DFT results

Within hybrid DFT (HSE06), a (110)-oriented surface of CrRh2Te4 (No. 12) (film thickness 11.3 Å) is found to have a calculated band-gap energy of 0.00 eV.
Within DSH, Na2CdBr4 (No. 65) is found to have a calculated largest E_g near the Fermi energy of 6.108 eV and a calculated energy gap between occupied and unoccupied states of 6.108 eV.
Within hybrid DFT (HSE06), a neutral Se_As center in TlAsSe3 (No. 4) (calculated in a cell of 40 atoms) is found to have a calculated largest E_g near the Fermi energy of 0.868 eV and a calculated energy gap between occupied and unoccupied states of 0.000 eV.
A Mn_Sn center in 4H-tin(IV) sulfide (No. 186) (1 in every 18 substituted) was studied in r2SCAN+rVV10, where its cell spin magnetic moment equals 3 μ_B and its maximum spin magnetic moment on a single atom equals 3.217 μ_B.